Computed values

Calculations on Re on the Al site in ordered Sc$_{0.125}$Al$_{0.875}$N (Cm, monoclinic) (alloy with ordered site occupancy, 2a crystallographic site with 4 adjacent nitrogen atoms, 1.91 Å away on average) with hybrid DFT (HSE06) yield a nearest-neighbour Re–N distance, charge state +4 of 1.80 Å, an off-centre displacement of the Re atom at charge +4 of 0.04 Å, a nearest-neighbour Re–N distance, charge state +3 of 1.85 Å, an off-centre displacement of the Re atom at charge +3 of 0.11 Å, a nearest-neighbour Re–N distance, charge state +2 of 1.88 Å and an off-centre displacement of the Re atom at charge +2 of 0.26 Å.